Calculated properties

- CdN6 (C2), external pressure of 15 GPa: PBEsol (remark: without LO-TO splitting) top optical phonon 2236 cm⁻¹